First-principles data

* Pb4Sn3S5Se2 in R3m, No. 160, -1% biaxial strain in the (0001) plane: PBE E_strain 1.362 meV atom⁻¹, mean in-plane normal stress in the tension-positive convention -0.788 GPa
* rhombohedral BiAlO3, +1.2% uniaxial strain along [0001]: PBEsol E_strain 0.954 meV atom⁻¹, applied uniaxial stress (σ > 0 for tension) 2.490 GPa
* CoAl in Cm, No. 8, -2% biaxial strain in the (010) plane: SevenNet-0 (machine-learned potential) (remark: doubtful: it relaxed to a cell whose proportions differ from the given one's by over 8%) E_strain 4.098 meV atom⁻¹, mean in-plane normal stress in the tension-positive convention -2.525 GPa
* CrB-type ZrNi, -0.8% biaxial strain in the (001) plane: PET-OMAD-S (machine-learned potential) E_strain 0.882 meV atom⁻¹, mean in-plane normal stress in the tension-positive convention -1.056 GPa
* In3GaPSb2As in Pmm2, -3% uniaxial strain along [001], other dimensions held: PBEsol E_strain 6.572 meV atom⁻¹, applied uniaxial stress (σ > 0 for tension) -2.386 GPa
* ordered Sr0.5Ca0.5Cd2Bi2 in P2/m, No. 10, +3% biaxial strain in the (001) plane, other dimensions held: PET-MAD-S 1.6 (machine-learned potential) E_strain 14.19 meV atom⁻¹, mean in-plane normal stress in the tension-positive convention 2.237 GPa
* TaS2, freestanding sheet, +1.5% biaxial strain in its plane: PET-MAD-S 1.6 (machine-learned potential) E_strain 3.384 meV atom⁻¹, mean normal membrane stress (tension positive) 1.107 N/m
* SrPbTi2O6 in P4/mmm, No. 123, -3% uniaxial strain along [001], other dimensions held: PET-MAD-S 1.6 (machine-learned potential) E_strain 12.10 meV atom⁻¹, applied uniaxial stress (σ > 0 for tension) -11.34 GPa
* Ba2MnVO6 in Pmm2, No. 25, -3% biaxial strain in the (001) plane: PBEsol (remark: doubtful) E_strain 20.45 meV atom⁻¹
* AlN in F-43m, +1.6% biaxial strain in the (110) plane: PBE+D3 E_strain 7.486 meV atom⁻¹, mean in-plane normal stress in the tension-positive convention 7.025 GPa
* YScAlInN4 in Cm, -1.2% uniaxial strain along [001]: PET-MAD-S 1.6 (machine-learned potential) E_strain 0.815 meV atom⁻¹, applied uniaxial stress (σ > 0 for tension) -1.807 GPa
* ordered Ba0.5Sr0.5HfO3 in P4/mmm, No. 123, +1.5% biaxial strain in the (001) plane, other dimensions held: PET-OMAD-S (machine-learned potential) E_strain 7.771 meV atom⁻¹, mean in-plane normal stress in the tension-positive convention 5.708 GPa
* Au3Ag4In5 in Cm, -1.5% biaxial strain in the (010) plane: SevenNet-0 (machine-learned potential) E_strain 2.167 meV atom⁻¹, mean in-plane normal stress in the tension-positive convention -1.092 GPa
* ordered Sn0.5Ge0.5Se, freestanding sheet, +1% uniaxial strain along a shortest lattice vector: PBE E_strain 0.345 meV atom⁻¹, 2D uniaxial stress σ (positive in tension) 0.252 N/m
* Ag2PbSnSe4 in I-4, No. 82, +2.25% shear strain between [110] and [001]: PBE+D3(BJ) E_strain -1.751 meV atom⁻¹, τ -0.367 GPa
* ordered In0.5Al0.5P0.5As0.5 in P3m1, No. 156, +1% biaxial strain in the (0001) plane: RPBE E_strain 1.937 meV atom⁻¹, mean in-plane normal stress in the tension-positive convention 1.309 GPa